DFT results

isolated Pt adatom on H-terminated 4H-SiC(0001) (one H per topmost Si) | r2SCAN+rVV10 (remark: it has partly or wholly broken a bond of the surface) | shortest adatom–H bond length at the global-minimum site 1.55 Å | perpendicular height over the clean surface's highest atom, in the most favorable site 0.54 Å | net atomic charge from Bader analysis at the most stable site -0.65 e | magnitude of the Hirshfeld atomic spin population N↑ − N↓ of the adatom at the minimum-energy site 0.00 μ_B